LAK on r2SCAN geometries predicts that an O atom (bonded to 1 In and 2 Ga; 3.50 Å from the defect) at interstitial H (charge +1; as a hydroxyl; nearest metals Ga at 2.3 Å, Ga at 2.4 Å, In at 2.5 Å, Ga at 3.0 Å and In at 3.0 Å) in amorphous In-Ga oxide (In:Ga = 1:2) (remark: such values missed their lab check; a learned potential made the glass) has a ¹⁷O quadrupole coupling constant (C_Q) of 4.93 MHz.